First-principles data

[MN15-L] monoclinic Mg6SSe2Te3 (space group Pm, #6), (100) in-plane biaxial strain of +2.4%: calculated smallest direct gap = 2.544 eV
[HSE] rhombohedral Cu4SiP (space group R-3m, #166): volume = 14.0 Å³ per atom
[PET-OMAD-S (machine-learned potential)] tetragonal ZnTl2Se4 (space group P-42m, #111): lowest optical phonon at the zone centre (negative if imaginary) = 38.49 cm⁻¹, mean lattice thermal conductivity at 300 K = 2.992 W/(m K), lattice thermal conductivity across the c axis at 300 K = 2.997 W/(m K), lattice thermal conductivity along the c axis at 300 K = 2.982 W/(m K), mean lattice thermal conductivity at 300 K with a single isotope of each element = 3.028 W/(m K)
[r²SCAN] rhombohedral SrMgS2O8 (space group R-3, #148), (0001) in-plane biaxial strain of -1.5%: energy relative to the unstrained cell = 2.352 meV/atom, mean in-plane stress, positive in tension = -2.180 GPa
[GGA-PBEsol] monoclinic RuGe2 (space group C2/m, #12), under 20 GPa pressure: density of states within about 0.2 eV of the Fermi level = 0.192 states/eV per atom
[HSE] Ba2SrNP (space group P4/mmm): calculated band gap = 0.44 eV
[GGA-PBEsol] InGaAl2AsPSb2 (space group P1): shear modulus (Hill average) = 31.53 GPa, Young's modulus (Hill average) = 80.46 GPa, highest zone-centre vibration of the computed cell = 368.1 cm⁻¹, energy of mixing from InGaAl2P2Sb2 and InGaAl2As2Sb2 in the P2 structure = 0.883 meV/atom, Poisson's ratio (Hill average) = 0.276, Vickers hardness (empirical estimate) = 4.761 GPa
[vdW-DF] orthorhombic TaW4Ru (space group Cmm2, #35): density of states within about 0.2 eV of the Fermi level = 0.825 states/eV per atom
[MS-PBEl] Mg2Zr3Cu (space group P4/mmm) (remark: doubtful: it includes the strain energy of another functional's geometry): formation energy = 0.02 eV per atom
[TM] tetragonal CrMoNi8 (space group P4/m, #83): volume = 10.9 Å³ per atom
[r²SCAN] tetragonal SrMgZnAl2 (space group I-4m2, #119), cell parameters taken from SrMgZnGa2: mean distance to the nearest neighbour = 2.775 Å, mean distance from the Al site to its 5 nearest neighbours = 2.661 Å
[r²SCAN+rVV10] trigonal MnPt2Ni9 (space group P-3m1, #164): net magnetic moment = 0.97 μB per atom